Computed values

formula & symmetry & system & functional & remark & result \\
\hline
hexagonal La$_{2}$O$_{3}$ & No. 164 & vacancy–nitrogen complex (V$_{La}$–N$_{O}$), charge +1, at a 4-fold site of O, C1 symmetry, local vibrational mode: the 2nd highest of 3, an asymmetric O-N-O stretch & r²SCAN & its lab check passed, but had no case like this & Δω$_{harm}$ (¹⁴N → ¹⁵N at the defect N) -16.6 cm-1 \\
reaction SiH3N(CH3)2* → N(CH3)2* + SiH3* on Si-terminated PtSi(011) (axes b < a < c) precovered with 3.8 CH3 per nm² & - & supercell area of 1.58 nm² & RPBE//rev-vdW-DF2 & any barrier to entering the layer is left out & saddle-point energy with respect to the gaseous reactant 0.78 eV \\
gaseous NbCl5(NMe3)⁻ & - & doublet, anion of: pentachloro(trimethylamine)niobium & ωB97X-D3(BJ) & - & shortest distance from the central niobium atom to a ligand chlorine atom 2.343 Å; longest center-to-ligand Nb–Cl distance 2.425 Å; R_Nb–N 2.493 Å; min ∠Cl-Nb-Cl 88 °; largest chlorine–niobium–chlorine bond angle 176 °; smallest chlorine–niobium–nitrogen angle 83 ° \\
wurtzite Al$_{0.67}$Sc$_{0.33}$N containing 16.7 at.% yttrium relative to total cations & - & uniform switching path through layered-hexagonal, (0001) film, ε$_{biax}$ = -2%, one quasirandom Al$_{24}$Sc$_{16}$Y$_{8}$N$_{48}$ cell & LDA & - & P$_{s}$ along c (ΔP/2) 101.3 μC/cm² \\
H-covered Si(111) & - & neutral N atom on Si's site, 1.15 nm² cell & HSE06-D3(BJ)//r2SCAN+rVV10 & r2SCAN+rVV10 missed its lab check; includes a rearrangement of the surface & E$_{seg}$(8→1) (negative = favourable) -0.69 eV; layer-8-to-layer-2 segregation energy, negative if favored -0.68 eV; energy change on moving the substituent from the eighth atomic layer to the third (negative if favourable) -0.06 eV; energy of segregation from the 8th to the 4th atomic layer (negative when favoured) -0.15 eV \\
interstitially incorporated Co in amorphous La$_{2}$O$_{3}$ & - & averaged over cells with only the lowest-energy site of each counted & DD-PBE0 on r2SCAN geometries & not checked against measurements; a learned potential made the glass; this method may prefer other sites & (2+/1+) defect level above the top of the valence band 2.75 eV \\
splitting of surface-bound CH$_{3}$OH into surface-bound CH$_{2}$OH and one hydrogen adatom on rhodium (211) precovered with methylcyclopentadienyl at an areal density of 1.7 nm⁻² & - & supercell area of 1.78 nm² & rev-vdW-DF2 & this method missed its lab check on clean surfaces' barriers; the layer has a lower arrangement that the search missed; any barrier to entering the layer is left out & saddle-point energy with respect to the gaseous reactant -0.26 eV \\
Al,V co-doped antipolar orthorhombic Pbca HfO$_{2}$ with 3.12% Al and 3.12% V on the cation sites & - & zero stress, one Hf$_{30}$AlVO$_{64}$ special quasirandom structure (SQS) & LDA & not checked against measurements & total energy relative to the ferroelectric orthorhombic phase (Pca21) -15.3 meV per formula unit \\
amorphous ternary oxide containing indium and gallium in a mole ratio of 1 to 1 & - & Ga atom (bonded to 5 O; 3.78 Å from the defect) at an O vacancy holding one H (charge +1; as H on metal; the missing O was bonded to 2 In and 2 Ga; nearest metals Ga at 1.6 Å, In at 2.2 Å, In at 2.3 Å, Ga at 2.6 Å and Ga at 3.6 Å) & LAK on r2SCAN geometries & such values missed their lab check; a learned potential made the glass & nuclear quadrupole coupling constant C_Q of ⁷¹Ga -15.9 MHz \\
silicon-doped Ga$_{2}$O$_{3}$ in the α (R-3c) phase (Si on 6.25% of Ga sites, 2.6×10²¹ Si atoms per cm³) & - & periodic dopants in charge state q = 0, undoped lattice parameters from r2SCAN, w/o SOC & LAK on r2SCAN geometries & the same calculation in HSE06 missed its lab check & optical effective mass for the same electron doping modeled by a rigid Fermi-level shift in the undoped host 0.533 m_0; bare plasma frequency ω$_{p}$ of the pristine host under rigid-band n-type doping to the same carrier density 2.59 eV \\
BCl$_{3}$ adsorbate on Ge(110) with a complete Ge–H termination layer & - & molecular adsorption, coverage 0.74 nm⁻² & r2SCAN+rVV10 & not checked against measurements & adsorption energy (negative if bound) -0.28 eV \\
TiBr4 adsorbed on Al-terminated γ-TiAl(110) precovered with 3.7 CH3CH(CH2)CH3 per nm² & - & supercell area of 1.37 nm² & optB88-vdW//rev-vdW-DF2 & the same calculation in rev-vdW-DF2 missed its lab check on clean surfaces; the surface itself rearranges; the program warned about an electronic state; an adsorbed state may be short-lived; may include a further rebuilding of the surface; it binds differently on the clean surface & ΔΔE_ads vs. clean surface (positive = weaker binding) 1.80 eV \\